Calculated properties

* rock-salt PaN: r2SCAN magnetization M 0.00 μ_B/atom
* SrHf0.25Ti0.75O3/Sr0.5Pb0.5TiO3, coherently strained to (001)-oriented SrTiO3: a dielectric-dependent hybrid with spin–orbit coupling valence band step from Sr0.5Pb0.5TiO3 to SrHf0.25Ti0.75O3 -1.11 eV, calculated band gap Eg of SrHf0.25Ti0.75O3 3.75 eV, calculated band gap Eg of Sr0.5Pb0.5TiO3 2.54 eV
* P4_2/mnm MoO2(100)/R-3m B6As(10-11): r2SCAN+rVV10 with HSE06 band edges (remark: this method failed a lab check: a barrier's change between two metals on one substrate) Schottky barrier to the conduction band 2.06 eV, Schottky barrier to the valence band 1.33 eV
* P6_3/mmc WSe2(0001) with a P-3m1 AgScSe2(10-10) overlayer: r2SCAN+rVV10 with HSE06 band edges valence band step from WSe2 to AgScSe2 -0.647 eV, conduction band step from WSe2 to AgScSe2 -0.712 eV
* P6_3/mmc MoSe2(0001) with a R-3m RbTmS2(10-14) overlayer: r2SCAN+rVV10 with HSE06 band edges (remark: 4f levels left out) valence band step from MoSe2 to RbTmS2 -0.0189 eV, conduction band step from MoSe2 to RbTmS2 1.76 eV
* Pnma GdScO3(100) on a Fm-3m PbSe(110) substrate: r2SCAN+rVV10 ideal work of separation (W_sep) 0.786 J/m², shortest film–substrate distance 2.38 Å, interfacial dipole -0.177 eV
* WSi2N4/HfNBr van der Waals heterostructure: r2SCAN+rVV10 with HSE06 band edges (remark: this method failed a lab check: barrier for holes) valence band step from WSi2N4 to HfNBr -1.33 eV
* P6_3/mcm Hf5Si3(10-10)/I-42m Cu2HgGeS4(001): r2SCAN+rVV10 with HSE06 band edges (remark: this method failed a lab check: a barrier's change between two metals on one substrate) Schottky barrier to the conduction band 0.526 eV, Schottky barrier to the valence band 0.557 eV
* Hf3Rh2C2 (110) surface (space group No. 139): r2SCAN surface energy per unit area 1.94 J/m²
* C2/m Pt3Si(10-1)/P4mm BaTiO3(110): r2SCAN+rVV10 with HSE06 band edges (remark: this method failed a lab check: a barrier's change between two metals on one substrate) Schottky barrier to the conduction band 0.123 eV, Schottky barrier to the valence band 3.16 eV
* Fm-3m NdS(100)/I-42m Cu2WS4(001): r2SCAN+rVV10 with HSE06 band edges (remark: this method failed a lab check: a barrier's change between two metals on one substrate; 4f levels left out) Schottky barrier to the conduction band 0.339 eV, Schottky barrier to the valence band 1.96 eV
* P-3m1 TiSe2(0001) on a P2/c InNbO4(110) substrate: r2SCAN+rVV10 (remark: this method failed a lab check: work of separation) ideal work of separation (W_sep) 0.346 J/m²